Computed values

Task: estimate the RPBE//rev-vdW-DF2 result for *H<sub>2</sub>O → *OH + *H on C<sub>6</sub>H<sub>6</sub>*-precovered Mo(321), 1.2 C<sub>6</sub>H<sub>6</sub>* nm⁻² (in-plane cell area 1.67 nm²) (remark: the clean surface's cell may differ in width).
Answer: coverage-induced shift of the transition-state energy from its clean-surface value, both relative to the gas phase 0.06 eV

Q: What does optB88-vdW//rev-vdW-DF2 give for the reaction Ir(MeCp)(cod)* → Ir(cod)* + (MeCp)* on Ir(211) precovered with 7.7 O per nm² (1.82 nm² cell, cod: 1,5-cyclooctadiene) (remark: the same calculation in rev-vdW-DF2 missed its lab check on clean surfaces' barriers; it binds differently on the clean surface)?
A: The coverage-induced shift of the transition-state energy from its clean-surface value, both relative to the gas phase is 1.77 eV.

Task: estimate the RPBE//rev-vdW-DF2 result for the reaction Ni(dmap)2* → Ni(dmap)* + dmap* on Ni/Si-terminated NiSi(111) precovered with 7.8 Ni per nm² (1.54 nm² cell, dmap: 1-dimethylamino-2-propoxide) (remark: the barrier may be too high, as the path starts above the reactants' lowest state; the clean surface was searched harder than the layer; DFT didn't follow the whole path; it binds differently on the clean surface).
Answer: coverage-induced shift of the transition-state energy from its clean-surface value, both relative to the gas phase 1.93 eV

Task: estimate the r2SCAN+rVV10//rev-vdW-DF2 result for the reaction Ru(PhEt)(chd)* → Ru(cyclo[C(CH2CH2)CHCHCHCHCH])(chd)* + H* on Ru(10-15) precovered with 11.8 H per nm² (1.69 nm² cell, PhEt: ethylbenzene, chd: 1,3-cyclohexadiene) (remark: the same calculation in rev-vdW-DF2 missed its lab check on clean surfaces' barriers).
Answer: coverage-induced shift of the transition-state energy from its clean-surface value, both relative to the gas phase 2.10 eV

Q: What does rev-vdW-DF2 give for bond scission in AlH(CH<sub>3</sub>)<sub>2</sub>* to give AlH(CH<sub>3</sub>)* and CH<sub>3</sub>* on Al-terminated Al<sub>3</sub>Ti(110) with a pre-existing Br adlayer of 8.6 atoms per nm² (in-plane cell area 1.4 nm²) (remark: this method missed its lab check on clean surfaces' barriers; the layer has a lower arrangement that the search missed; the barrier may be far too high, as the path may not begin at the reactant's lowest pose; the surface itself rearranges; counts from the reactant's rearranged layer; may include a further rebuilding of the surface; only an estimate, as no saddle converged; it binds differently on the clean surface; the clean surface's value is doubtful)?
A: The coverage-induced shift of the transition-state energy from its clean-surface value, both relative to the gas phase is 1.99 eV.

Task: estimate the rev-vdW-DF2 result for SiH<sub>4</sub>* → SiH<sub>3</sub>* + H* on the Si-terminated NiSi<sub>2</sub>(111) surface with 7.8 CO/nm² preadsorbed (in-plane cell area 1.15 nm²) (remark: this method missed its lab check on clean surfaces' barriers; the layer has a lower arrangement that the search missed; counts from the reactant's rearranged layer; the top may be too high, as its layer is in a higher form than the reactant's; the layer is metastable; only an estimate, as no saddle converged; it binds differently on the clean surface).
Answer: coverage-induced shift of the transition-state energy from its clean-surface value, both relative to the gas phase -0.30 eV

Task: estimate the RPBE//rev-vdW-DF2 result for the reaction Rh(EtCp)(chd)* → Rh(cyclo[C(CHCH3)CHCHCHCH])(chd)* + H* on Rh(211) precovered with 1.1 (EtCp) per nm² (1.78 nm² cell, chd: 1,3-cyclohexadiene) (remark: DFT didn't follow the whole path; it binds differently on the clean surface).
Answer: coverage-induced shift of the transition-state energy from its clean-surface value, both relative to the gas phase 0.47 eV

Q: What does RPBE//rev-vdW-DF2 give for bond scission in SiH<sub>3</sub>N(CH<sub>3</sub>)<sub>2</sub>* to give N(CH<sub>3</sub>)<sub>2</sub>* and SiH<sub>3</sub>* on Si-terminated Mo<sub>3</sub>Si(110) with a pre-existing Br adlayer of 7.4 atoms per nm² (in-plane cell area 1.35 nm²) (remark: it binds differently on the clean surface)?
A: The coverage-induced shift of the transition-state energy from its clean-surface value, both relative to the gas phase is 4.42 eV.

Task: estimate the optB88-vdW//rev-vdW-DF2 result for the reaction Cu(Me-amd)* → Cu(CH3NC(CH3)NCH2)* + H* on Al-terminated θ-CuAl2(001) precovered with 21.9 Cu per nm² (1.46 nm² cell, Me-amd: N,N'-dimethylacetamidinate) (remark: the same calculation in rev-vdW-DF2 missed its lab check on clean surfaces' barriers; the layer has a lower arrangement that the search missed; the surface itself rearranges; counts from the reactant's rearranged layer; the top may be too high, as its layer is in a higher form than the reactant's; the layer is metastable; the clean surface was searched harder than the layer; the clean surface's value is doubtful).
Answer: coverage-induced shift of the transition-state energy from its clean-surface value, both relative to the gas phase 0.88 eV

Task: estimate the r2SCAN+rVV10//rev-vdW-DF2 result for the reaction AlH(CH<sub>3</sub>)<sub>2</sub>* → Al(CH<sub>3</sub>)<sub>2</sub>* + H* on Al/Ni-terminated NiAl(110) precovered with 3.7 (Cp) per nm² (in-plane cell area 1.64 nm²) (remark: the same calculation in rev-vdW-DF2 missed its lab check on clean surfaces' barriers; the layer rearranges into a higher form than its reference, and a lower one may exist; the clean surface's cell may differ in width).
Answer: coverage-induced shift of the transition-state energy from its clean-surface value, both relative to the gas phase 0.93 eV

Q: What does RPBE//rev-vdW-DF2 give for the reaction SiH3CH3* → CH3* + SiH3* on Co/Si-terminated CoSi(100) precovered with 0.6 iPr-dad per nm² (1.56 nm² cell, iPr-dad: 1,4-diisopropyl-1,4-diazabutadiene) (remark: the barrier may be too high, as the path starts above the reactants' lowest state; the clean surface was searched harder than the layer; the clean surface's value is doubtful; the clean surface's cell may differ in width)?
A: The coverage-induced shift of the transition-state energy from its clean-surface value, both relative to the gas phase is 0.23 eV.

Q: What does rev-vdW-DF2 give for the reaction Si<sub>3</sub>H<sub>8</sub>* → SiH<sub>3</sub>SiH<sub>2</sub>SiH<sub>2</sub>* + H* on Si-terminated MnP-type RhSi(011) (axes b < a < c) precovered with 12.6 Si per nm² (in-plane cell area 1.58 nm²) (remark: this method missed its lab check on clean surfaces' barriers; the search may have missed a lower arrangement of the layer; the clean surface was searched harder than the layer; it binds differently on the clean surface)?
A: The coverage-induced shift of the transition-state energy from its clean-surface value, both relative to the gas phase is 0.84 eV.

Q: What does r2SCAN+rVV10//rev-vdW-DF2 give for the reaction Ti(N(CH3)2)4* → Ti(CH3NCH2)(N(CH3)2)3* + H* on Si-terminated C54-TiSi2(111) precovered with 3.9 N(CH3)2 per nm² (in-plane cell area 1.82 nm²) (remark: the same calculation in rev-vdW-DF2 missed its lab check on clean surfaces' barriers; the search may have missed a lower arrangement of the layer; it binds differently on the clean surface)?
A: The coverage-induced shift of the transition-state energy from its clean-surface value, both relative to the gas phase is 1.74 eV.

Task: estimate the optB88-vdW//rev-vdW-DF2 result for the reaction ScCl3* → ScCl2* + Cl* on Al/Sc-terminated Al3Sc(111) precovered with 8.6 CH3 per nm² (1.16 nm² cell) (remark: the same calculation in rev-vdW-DF2 missed its lab check on clean surfaces' barriers; only an estimate, as no saddle converged; it binds differently on the clean surface).
Answer: coverage-induced shift of the transition-state energy from its clean-surface value, both relative to the gas phase 2.42 eV